gaseous InF2Br, name: bromodifluoroindium; ωB97X-D3(BJ); distance from the indium centre to a ligand fluorine atom 1.927 Å; In–Br interatomic distance 2.396 Å; bond angle ∠(Br–In–F) 123 degrees; F–In–F angle 114 degrees
a-In–Ga–Zn–O with cation ratio In:Ga:Zn = 5:1:3, O atom (bonded to 2 In and 1 Ga; to 3 In and 1 Ga without the defect; 3.63 Å from the defect) at interstitial H (charge -1; as a hydroxyl; nearest metals Zn at 2.6 Å, In at 2.8 Å, In at 2.9 Å, In at 3.1 Å and In at 3.1 Å); r2SCAN (remark: not checked against measurements; a learned potential made the glass; metals trap two of the electrons, and in HSE06 such forms are almost never as stable as charge +1; includes a lasting rearrangement of the glass; without the cell's charged background, about 0.2 eV higher per unit of positive charge; with the core hole its sign may differ); O 1s binding energy shift in the initial-state approximation, relative to the O mean in the pristine film -1.00 eV; initial-state chemical shift of the O 1s XPS binding energy from the same atom's defect-free value -0.77 eV
reaction CHCHCCCHCH* → CHCHCCCH* + CH* on Si-terminated IrSi(011) (axes b < a < c); harmonic transition-state theory on rev-vdW-DF2 (remark: this method missed its lab check on barriers); lg(k_fwd/s⁻¹) at 200 °C -6.6; lg(k_fwd/s⁻¹) at 300 °C -3.2; lg(k_fwd/s⁻¹) at 400 °C -0.7; log10 k_b (s⁻¹ per site, unit coverages) at 300 °C 6.7
initially bare Pt(111), after adsorbing 30.0 H per nm², 0.80 nm² cell; r2SCAN+rVV10 (remark: a rebuilt layer, which a real surface needn't reach; r2SCAN+rVV10's magnetism here may be an artefact); Bader charge state (average net charge) of newly added H attached to 1 Pt 0.00 e; mean H-Pt bond distance for added H coordinated to 1 Pt 1.556 Å
SbOBr⁻ formation by electron attachment to gas-phase SbO₂Br with loss of a neutral oxygen atom; r2SCAN-D4//ωB97X-D3(BJ) (remark: not checked against measurements); thermodynamic energy threshold E_thr at 0 K 0.34 eV
OH⁻-induced Si–H bond rupture in SiH(SiH₃)₂-H (a molecular model of silicon) in aqueous media, associative attack at 1 molar etchant, with 2 more water molecules included explicitly; DLPNO-CCSD(T)/CBS//B3LYP-D4 plus ωB97M-V/SMD solvation (remark: this method missed its lab check; no saddle was found, so a constrained structure stands in for it); Gibbs energy of the Si–H cleavage transition state (TS2) at 25 °C measured from the reactants at infinite separation 73.8 kJ/mol
SiH₂N(CH₃)₂* decomposition to N(CH₃)₂* + SiH₂* on an Ni-terminated δ-Ni₂Si(100) slab with axes labelled so that b < a < c; r2SCAN+rVV10//rev-vdW-DF2 (remark: not checked against measurements); surface reaction energy ΔE, each adsorbate in its own cell 0.61 eV
cell of 16 MgO formula units in the NaCl structure with 2 Be substituting for Mg, one quasi-random cell, (001) film clamped to the lattice of TiN, space group P1, pseudocubic axes a ≤ b; r2SCAN+rVV10 (remark: this method missed its lab check; r2SCAN+rVV10 missed a lab check of how strain shifts anatase's soft mode); soft-mode frequency ω_s in the a direction 418 cm⁻¹; soft-mode frequency ω_s in the b direction 385 cm⁻¹; soft-mode frequency along the c axis 470 cm⁻¹; soft-mode dielectric strength normalised to the sum over all polar phonons (E ∥ a) 0.11; b-axis soft-mode contribution normalized to the b-axis ionic dielectric constant 0.27; soft-mode fraction of the ionic dielectric constant along c 0.13
Nb(NH₂)⁺ + NH₂ + 2e⁻ channel in electron ionization of gas-phase Nb(NH₂)₂; CCSD(T)//ωB97X-D3(BJ) (remark: not checked against measurements); thermodynamic energy threshold E_thr at 0 K 10.70 eV
BHBr adsorbate on W(110); RPBE//rev-vdW-DF2 (remark: the same calculation in rev-vdW-DF2 missed its lab check); ΔE_f (vs. BH₃(g), HBr(g), H₂(g)) -2.59 eV
Na + Mg system (two neutral atoms in free space), lowest-energy state found, with respect to the isolated atoms; scalar-relativistic LDA (remark: not checked against measurements); pair interaction energy at an interatomic distance of 0.35 Å 901.3 eV; pair interaction energy at an interatomic distance of 0.4 Å 640.7 eV; pair interaction energy at an interatomic distance of 0.45 Å 471.4 eV; pair interaction energy at an interatomic distance of 0.5 Å 359.1 eV; pair interaction energy at an interatomic distance of 0.6 Å 231.1 eV; pair interaction energy at an interatomic distance of 0.7 Å 152.9 eV
H interstitial near the amorphous Al₂O₃/amorphous InGaZn₄O₇ interface, 1.7 Å from interface 2 in a-InGaZn₄O₇, bonded to 1 O for q = +1 and to 2 Zn for q = -1; TASK (remark: one site in one model; one charge is only metastable; its depth differs with its charge; the same calculation in HSE06 missed its lab check); trap energy E_T − E_V for the +1/0 transition, with respect to the a-InGaZn₄O₇ valence band 4.45 eV